| compound | space group | system | theory | remark | result |
|---|---|---|---|---|---|
| h-Al2Ti | - | ruthenium-on-titanium substitution, 1 in 12 | hybrid DFT (HSE06) | - | DOS within ~0.4 eV of E_F 0.334 states/eV per atom |
| trigonal AlInPSb | P3m1 | - | DFT (PBEsol) | - | elastic stiffness c44 21.65 GPa; VRH Poisson's ratio 0.302; empirically estimated Vickers hardness 3.935 GPa; polycrystalline longitudinal sound velocity 4.514 km/s; isotropic aggregate V_S 2.402 km/s; Debye temperature from elastic constants 266.1 K |
| Pb3SSe2 | P-1 | neutral Pb vacancy (site 3 of 4), 24-atom cell, from the pure elements | hybrid DFT (HSE06) | doubtful: it includes the strain energy of another functional's geometry | formation energy E_f 2.66 eV |
| cubic Ag3CrSe4 | P-43m | - | r2SCAN+rVV10 | doubtful: it includes the strain energy of another functional's geometry | E_f -0.14 eV atom⁻¹ |
| tetragonal Pd5SiY | P4/mmm | neutral palladium vacancy defect (11-fold site), 28-atom cell, from the pure elements | DFT (PBEsol) | - | formation energy E_f 2.00 eV |
| InGa3P2As2 | Cm | - | DFT (r2SCAN) | - | atomic volume 22.8 A^3/atom |
| trigonal Rb2S4ScY | P-3m1 | (11-20) face, 9.8 Å film | DFT (PBEsol) | - | E_vac − E_CBM 2.47 eV |
| tetragonal Ba5Bi2O2 | P4/mmm | neutral bismuth vacancy defect (12-fold site), 36-atom cell | DD-RSH-CAM | - | calculated largest eigenvalue gap in the neighborhood of the Fermi level 0.264 eV; maximum site-projected spin moment 0.010 Bohr magnetons |
| orthorhombic N8Si3Sn3 | Imm2 | - | DFT (PBEsol) | - | m_e* 0.26 m_0 |
| tetragonal AgCuNaPS4 | I-4 | - | DFT (PBEsol) | - | m_e* 0.24 m_0 |
| tetragonal Br2Cl4Rb2Ti | I4/mmm | - | DFT (r2SCAN) | doubtful | m_e* 2.40 m_0 |
| trigonal HfN6TiZr4 | P3m1 | molybdenum-on-zirconium substitution (site 1 of 4), 1 in 16 | hybrid DFT (HSE06) | - | DOS within ~0.4 eV of E_F 0.278 states/eV per atom |
| monoclinic Cd2Hg2S3Se | Pm | phosphorus-on-selenium substitution, 1 in 4 | DFT (PBEsol) | - | calculated energy gap between occupied and unoccupied states 0.000 eV |
| monoclinic HfIn2Se3 | P21/m | lead-on-indium substitution (6-fold site), 1 in 8 | rVV10 | - | calculated energy gap between occupied and unoccupied states 0.000 eV |
| SrIrSi | P4/nmm | - | DFT (PBEsol) | - | DOS within ~0.4 eV of E_F 0.487 states/eV per atom |
| tetragonal AuLaYZn | P4mm | (110) face, 10.2 Å film | vdW-DF-C09 | doubtful: it includes the strain energy of another functional's geometry | specific surface energy 1.36 J m⁻² |